Simulation summary

Within DFT-r2SCAN, LaPt2Ge (#62) is found to have a formation energy of -1.06 eV/atom.

TiIrPt (#194) was studied in optB88-vdW (remark: doubtful: it includes the strain energy of another functional's geometry), where its formation energy equals -0.81 eV/atom.

Within MACE-MPA-0 (machine-learned potential), ordered Hg0.4Zn0.6Se0.8Te0.2 (#44) is found to have a formation energy of -0.47 eV/atom.

Within DFT-HSE06, ordered LiBa0.5Sr0.5Bi (#164) is found to have a formation energy of -0.98 eV/atom.

Ti2Ta2Ru3Cu (R3m) was studied in DFT-HSE06 (remark: doubtful: it includes the strain energy of another functional's geometry), where its formation energy equals -0.55 eV/atom.

V2Te3 (#12) was studied in r2SCAN+D3(BJ)+SOC (remark: doubtful: it includes the strain energy of another functional's geometry), where its formation energy equals -0.35 eV/atom.

Within r2SCAN-L, Sr3Sn2O7 (Cmcm) (remark: doubtful: it includes the strain energy of another functional's geometry) is found to have a formation energy of -2.51 eV/atom.

YCo2Si2 (#139) was studied in DFT-HSE06 (remark: doubtful: it includes the strain energy of another functional's geometry), where its formation energy equals -0.69 eV/atom.